formula	case	method	remark	C_Q(⁷¹Ga) [MHz]
amorphous InGaZnO4 (a-InGaZnO4)	Ga atom (bonded to 4 O; 3.10 Å from the defect) at an O vacancy holding two H (charge 0; as two H on metals; the missing O was bonded to 2 Ga and 1 Zn; nearest metals Ga at 1.9 Å, Zn at 2.1 Å, Ga at 2.5 Å, Ga at 3.1 Å and Zn at 3.4 Å)	HSE06 on r²SCAN geometries	such values missed their lab check; a learned potential made the glass; the sign means little, as η is near 1	-17.8